gas-phase reaction IrCp(cod) + NH3 → Ir(NH2)(cod) + CpH, cod: 1,5-cyclooctadiene by ωB97M(2)//ωB97M-V (remark: not checked against measurements; the saddle lies below the separated products; the barrier from the reactants' complex may be much higher) => enthalpy of activation at 298 K (one step, relative to separated reactants) 149.2 kJ/mol
gas-phase reaction AlH(CH3)2 + CH3OH → AlH(CH3O)(CH3) + CH4 by CCSD(T)//ωB97X-D3(BJ) (remark: the same calculation in ωB97M-V missed its lab check on activation energies) => activation enthalpy at 298 K relative to the separated reactants on the singlet surface -19.5 kJ/mol